Hydrogen at an interstitial site paired with a fluorine-for-oxygen substitution (H(i)–F(O)) in monoclinic HfO2 (O site type: 3 × Hf at mean 2.08 Å, spin polarization 1 μB at q = +1 and 0 μB at q = 0, metastable minimum used for q = 0) was studied in DD-r2SCAN (remark: one charge is never the lowest (negative U)), where its mass-weighted atomic displacement between the relaxed +1 and 0 charge states equals 2.26 amu^½ Å and its peak atomic displacement for the +1/0 charge-state pair equals 0.12 Å.

A zinc-for-silicon substitution (Zn(Si)) in alpha-quartz O2Si (overall spin moment 2 μB when the defect charge is +2, 1 μB when it is +1) was studied in HISS (remark: it has rearranged away from the named sites; the same atoms are lower as another defect; the spin is unsure), where its mass-weighted atomic displacement between the relaxed +2 and +1 charge states equals 4.83 amu^½ Å and its peak atomic displacement for the +2/+1 charge-state pair equals 0.42 Å.